Q: What does hybrid DFT (HSE06) give for RuFeP4 (P2/m) (-1% biaxial strain in the (001) plane)?
A: The electron effective mass is 0.72 m_e.

Task: estimate the SOGGA result for SrZnSi2O6 (R-3).
Answer: electron effective mass 0.48 m_e

Q: What does r2SCAN+D3(BJ)-ATM give for VRb$_{3}$Te$_{4}$ (I$\bar{4}$3m, #217)?
A: The electron effective mass is 0.99 m_e.

Q: What does optB88-vdW give for PtZrS$_{4}$ (P2/m, #10) (-0.5% [001] uniaxial strain)?
A: The electron effective mass is 0.44 m_e.

Task: estimate the r2SCAN+D3(BJ) result for C$_{18}$H$_{10}$Cl$_{2}$O$_{2}$S$_{2}$ (P$\bar{1}$, #2) (pressurized to 3 GPa) (remark: doubtful).
Answer: electron effective mass 4.51 m_e

Task: estimate the r2SCAN+D3(BJ) result for Y$_{2}$S$_{2}$Se (R$\bar{3}$m, #166).
Answer: electron effective mass 0.86 m_e

Q: What does DFT (r2SCAN) give for AlGa$_{2}$B$_{2}$P$_{5}$ (R3m, #160) (+1% [0001] uniaxial strain)?
A: The electron effective mass is 0.38 m_e.

Task: estimate the DFT-LDA result for C$_{2}$H$_{6}$N$_{4}$Se$_{2}$ (P2$_{1}$/c, #14) (under biaxial strain of +0.5% in the (001) plane).
Answer: electron effective mass 3.50 m_e

Task: estimate the hybrid DFT (HSE06) result for WZrCaO$_{6}$ (P312, #149).
Answer: electron effective mass 2.30 m_e

Q: What does hybrid DFT (HSE06) give for Cs2ScI5 (P4/mmm) (+1.5% uniaxial strain along [001]) (remark: doubtful)?
A: The electron effective mass is 2.44 m_e.

Task: estimate the DFT (PBEsol) result for La2BiAlO6 (I4/m).
Answer: electron effective mass 0.91 m_e

Task: estimate the DFT (PBEsol) result for HgAlInS2Te2 (C2) (remark: doubtful).
Answer: electron effective mass 0.14 m_e

Task: estimate the hybrid DFT (HSE06) result for AlInO$_{3}$ (R3c, #161) (under biaxial strain of -0.5% in the (0001) plane).
Answer: electron effective mass 0.32 m_e

Task: estimate the mBEEF result for bismuth selenide iodide (BiSeI) (P2$_{1}$/m, #11).
Answer: electron effective mass 0.28 m_e

Q: What does HSE06+D3 give for Rn (P6$_{3}$/mmc, #194)?
A: The electron effective mass is 0.37 m_e.

Task: estimate the PBEsol+D3(BJ) result for Mg2GaBiO6 (R3).
Answer: electron effective mass 0.32 m_e

Task: estimate the hybrid DFT (HSE06) result for SnCdNa$_{2}$SSe$_{3}$ (Cm, #8).
Answer: electron effective mass 0.23 m_e

Task: estimate the DFT (r2SCAN) result for ordered Ge$_{0.2}$Si$_{0.8}$C (Cm, #8) (remark: doubtful).
Answer: electron effective mass 0.29 m_e

Q: What does DFT (PBEsol) give for Pb$_{4}$BeSSe$_{4}$ (I4/m, #87)?
A: The electron effective mass is 0.20 m_e.

Q: What does DFT (r2SCAN) give for C$_{4}$H$_{7}$BrINTe$_{2}$ (Cc, #9) (remark: doubtful)?
A: The electron effective mass is 2.58 m_e.

Q: What does DFT (r2SCAN) give for ordered Zn$_{0.5}$Mg$_{0.5}$Se (Pmc2$_{1}$, #26)?
A: The electron effective mass is 0.18 m_e.

Q: What does DFT (PBEsol) give for Cd$_{3}$S$_{2}$Se (P$\bar{4}$m2, #115)?
A: The electron effective mass is 0.09 m_e.

Task: estimate the MVS result for Hg$_{2}$Cd$_{2}$Se$_{3}$S (Pm, #6).
Answer: electron effective mass 0.12 m_e

Q: What does vdW-DF-C09 give for FeN3O3Br (P63mc) (at 3 GPa) (remark: doubtful)?
A: The electron effective mass is 4.71 m_e.

Task: estimate the DFT (r2SCAN) result for Mg$_{2}$Cd$_{5}$Te$_{7}$ (R3m, #160) (-2.4% [0001] uniaxial strain).
Answer: electron effective mass 0.12 m_e

Q: What does LAK give for Pb$_{5}$S$_{2}$SeTe$_{2}$ (I4mm, #107)?
A: The electron effective mass is 1.01 m_e.

Task: estimate the DFT (PBEsol) result for Tl$_{3}$KI$_{4}$ (Cmmm, #65) (remark: doubtful).
Answer: electron effective mass 0.29 m_e

Task: estimate the DFT-LDA result for C2H3P (Cmc21) (on the lattice of C2H3As).
Answer: electron effective mass 1.04 m_e

Q: What does rVV10 give for bismuth(III) bromide (BiBr$_{3}$) (R$\bar{3}$, #148)?
A: The electron effective mass is 0.61 m_e.

Task: estimate the r2SCAN+D3(BJ)-ATM result for C$_{4}$H$_{11}$NO$_{2}$S (Pmn2$_{1}$, #31) (under +2.25% shear between [100] and [001]).
Answer: electron effective mass 0.99 m_e

Q: What does DFT (r2SCAN) give for CsPo (Pbam, #55) (under biaxial strain of +3% in the (001) plane)?
A: The electron effective mass is 0.81 m_e.

Task: estimate the rev-vdW-DF2 result for sulfurous anhydride (SO$_{2}$) (Aea2, #41).
Answer: electron effective mass 2.51 m_e